* V4ZnGeC2 (P-6m2, #187), (11-20)-oriented surface, 4.4 Å thick film: DFT (r2SCAN) surface energy per unit area 2.50 J m-2
* CdZn2S2Se (R3m, #160), (11-20)-oriented surface, 9.8 Å thick film: DFT (PBEsol) surface energy per unit area 0.30 J m-2
* Ru3Co2Ni2 (Cm, #8), (010)-oriented surface, 3.9 Å thick film: MACE-MPA-0 (machine-learned potential) surface energy per unit area 2.52 J m-2
* CdSbO2Cl (P2_1/m, #11), (010)-oriented surface, 10.0 Å thick film: vdW-DF3-opt1 (remark: doubtful: it includes the strain energy of another functional's geometry) surface energy per unit area 0.66 J m-2
* BaAg5Zn2 (Immm, #71), (010)-oriented surface, 11.4 Å thick film: DFT (PBEsol) surface energy per unit area 0.86 J m-2
* GeTe2 (I-42d, #122), (110)-oriented surface, 10.3 Å thick film: DFT (PBEsol) surface energy per unit area 0.37 J m-2
* LaCo2AsN (Cmcm), (100) surface, 3.7 Å film: r2SCAN+rVV10 surface energy per unit area 1.60 J m-2
* VFePt2 (Pmmn, #59), (100)-oriented surface, 8.6 Å thick film: SevenNet-l3i5 (machine-learned potential) surface energy per unit area 1.64 J m-2
* CaPdCuZn (R3m, #160), (11-20)-oriented surface, 6.4 Å thick film: hybrid DFT (HSE06) (remark: doubtful: it includes the strain energy of another functional's geometry) surface energy per unit area 0.98 J m-2
* CdZn2Te3 (Cmc2_1, #36), (100)-oriented surface, 13.1 Å thick film: PET-OMat-S (machine-learned potential) surface energy per unit area 0.18 J m-2
* Rb2VSe5 (C2, #5), (001)-oriented surface, 4.9 Å thick film: DFT (r2SCAN) (remark: not the ground state) surface energy per unit area 0.19 J m-2
* TiMoAl2 (Imm2, #44), (100)-oriented surface, 12.2 Å thick film: DFT (PBEsol) surface energy per unit area 2.23 J m-2
* Mg2RhAl3 (P6_3/mmc, #194), (10-10)-oriented surface, 13.6 Å thick film: DFT (r2SCAN) surface energy per unit area 0.98 J m-2
* SrLa2 (P-3m1, #164), (10-10)-oriented surface, 16.4 Å thick film: DFT (r2SCAN) surface energy per unit area 0.60 J m-2
* SrNi2Sb2 (P4/nmm, #129), (100)-oriented surface, 8.9 Å thick film: PET-OMat-S (machine-learned potential) surface energy per unit area 0.65 J m-2
* Zr2NbRh (P4/mmm, #123), (110)-oriented surface, 11.6 Å thick film: OFR2 (remark: doubtful: it includes the strain energy of another functional's geometry) surface energy per unit area 1.93 J m-2